Calculated properties

formula, symmetry, case, method, remark, ΔE_sub [eV]
rutile-type MnF₂, -, "nickel replacing manganese (Ni_Mn), 1 of 8 replaced", LAK, doubtful: it includes the strain energy of another functional's geometry, 1.67
orthorhombic ordered Ge₀.₅Sn₀.₅O₂, Cmmm, "vanadium replacing germanium, 1 of 4 replaced", LDA, doubtful: it includes the strain energy of another functional's geometry, -2.06
tetragonal W-Cu-Al compound W₂CuAl₅, P4/mmm, "indium replacing aluminum (In_Al) (next to 6 Al, 2 Cu and 4 W), 1 of 20 replaced", GGA-PBE, doubtful: it includes the strain energy of another functional's geometry, 1.49
rhombohedral Sc₂InGaO₆ (scandium indium gallium oxide), R3, "cadmium replacing indium (Cd_In), 1 of 4 replaced", GGA-PBEsol, -, 2.97
trigonal ordered Ge₀.₆₂₅Si₀.₃₇₅, P3m1, "boron replacing silicon (B_Si) (site 3 of 3), 1 of 12 replaced", GGA-PBE, -, 0.96
monoclinic ordered In₀.₈Ga₀.₂As, Cm, "germanium replacing arsenic (Ge_As) (site 1 of 5), 1 of 15 replaced", GGA-PBEsol, doubtful, 1.11
tetragonal CuBS₂, I-42d, "silicon replacing boron (Si_B), 1 of 8 replaced", SevenNet-l3i5 (machine-learned potential), -, -0.28
tetragonal CoNiSi₄ (cobalt nickel silicide), P4/nmm, "arsenic replacing silicon (As_Si) (next to 4 Co), 1 of 32 replaced", MACE-MPA-0 (machine-learned potential), -, 0.90
orthorhombic Ti₂CoNiSi₈ (titanium cobalt nickel silicide), Cmmm, "zirconium replacing titanium (Zr_Ti), 1 of 4 replaced", LDA, doubtful: it includes the strain energy of another functional's geometry, -0.02
bcc Fe, Im-3m, "cobalt on a lattice site (Co_Fe), 1 of 32 replaced", LDA, -, 0.09
trigonal Cd₃S₂Se, P-3m1, "arsenic replacing sulfur (As_S), 1 of 8 replaced", GGA-PBEsol, -, 1.84
monoclinic ThTi₂O₆ (thorium titanium oxide), C2/c, "manganese replacing titanium (Mn_Ti), 1 of 8 replaced", r²SCAN, -, 3.92
cubic Ge₇C, P-43m, "oxygen replacing carbon (O_C), 1 of 4 replaced", GGA-PBE, -, -2.29
Sc2AlInN4, Pmm2, "O substituting for N (site 2 of 4), 1 in 16", LDA, "doubtful: the cells may differ in a second way, such as a distortion that only some of them made, so their differences needn't come from the stated change", -2.69
rhombohedral LiAc₄HgGe₂ (lithium actinium mercury germanide), R-3m, "zinc replacing mercury (Zn_Hg), 1 of 4 replaced", PET-OMat-S (machine-learned potential), -, 0.29
orthorhombic WMo₂ReS₈ (tungsten molybdenum rhenium sulfide), Pmm2, "iron replacing molybdenum (Fe_Mo) (site 2 of 2), 1 of 4 replaced", PET-OMat-S (machine-learned potential), doubtful: it includes the strain energy of another functional's geometry, 2.42